Computed values

LiFe2Br8 [P-1]
functional: r2SCAN+U+rVV10
electron density of states mass: 13 m_e
effective density of conduction states at 300 K: 1.1e+21 per cm³
distance to the next conduction band of its spin: 1.34 eV
hole mass: 5.2 m_e
hole density of states mass: 7.8 m_e
effective density of valence states at 300 K: 5.5e+20 per cm³

ScNb6Cl18 [R-3]
functional: r2SCAN+rVV10
electron density of states mass: 12 m_e
effective density of conduction states at 300 K: 1e+21 per cm³
distance to the next conduction band of its spin: 0.74 eV
hole density of states mass: 9.8 m_e
effective density of valence states at 300 K: 7.7e+20 per cm³

MnCr3P6Te2O24 [P1]
functional: r2SCAN+U
electron density of states mass: 8.7 m_e
effective density of conduction states at 300 K: 6.4e+20 per cm³
distance to the next conduction band of its spin: 0.71 eV
distance to the conduction bottom of the other spin: 0.51 eV
hole mass: 25 m_e
hole density of states mass: 11 m_e

Ba3Sr2As3 [P63/mcm]
functional: r2SCAN+rVV10
electron density of states mass: 0.55 m_e
effective density of conduction states at 300 K: 1e+19 per cm³
distance to the next conduction band of its spin: 0.00 eV
hole mass: 1.6 m_e
effective density of valence states at 300 K: 1.1e+20 per cm³

Ca6ON2F3 [C2/m]
functional: DFT-r2SCAN
electron density of states mass: 1.1 m_e
effective density of conduction states at 300 K: 2.9e+19 per cm³
distance to the next conduction band of its spin: 0.48 eV
hole mass: 7.1 m_e
hole density of states mass: 12 m_e
effective density of valence states at 300 K: 1.1e+21 per cm³

Cs2Hg2NiBr8 [C2/m]
functional: r2SCAN+U+rVV10
electron density of states mass: 12 m_e
effective density of conduction states at 300 K: 1.1e+21 per cm³
distance to the next conduction band of its spin: 0.24 eV
hole mass: 5.7 m_e
hole density of states mass: 7.4 m_e
effective density of valence states at 300 K: 5e+20 per cm³

Cs6I5 [C2/m]
functional: r2SCAN+rVV10
electron density of states mass: 3.3 m_e
effective density of conduction states at 300 K: 1.5e+20 per cm³
distance to the next conduction band of its spin: 0.36 eV
hole mass: 3.2 m_e
hole density of states mass: 2.8 m_e
effective density of valence states at 300 K: 1.1e+20 per cm³

Mn3CrP6Te2O24 [P1]
functional: r2SCAN+U
electron density of states mass: 17 m_e
effective density of conduction states at 300 K: 1.8e+21 per cm³
distance to the next conduction band of its spin: 1.40 eV
hole mass: 42 m_e
hole density of states mass: 11 m_e
effective density of valence states at 300 K: 9.4e+20 per cm³

CaCoO(AsO4) [P212121]
functional: r2SCAN+U
electron density of states mass: 13 m_e
effective density of conduction states at 300 K: 1.1e+21 per cm³
distance to the next conduction band of its spin: 0.00 eV
hole mass: 3.8 m_e
hole density of states mass: 3.6 m_e
effective density of valence states at 300 K: 1.7e+20 per cm³

ScTa6Cl18 [R-3]
functional: DFT-r2SCAN
electron density of states mass: 12 m_e
effective density of conduction states at 300 K: 1.1e+21 per cm³
hole density of states mass: 10 m_e
effective density of valence states at 300 K: 8e+20 per cm³